Simulation summary

β-SiC, Al_C center by r2SCAN meta-GGA (remark: the spin is unsure) → local moment on the Al atom (charge +4, in its PAW sphere) 0.03 μB, local moment on the Al atom (charge +3, in its PAW sphere) 0.07 μB, local moment on the Al atom (charge +1, in its PAW sphere) 0.20 μB, local moment on the Al atom (charge 0, in its PAW sphere) 0.10 μB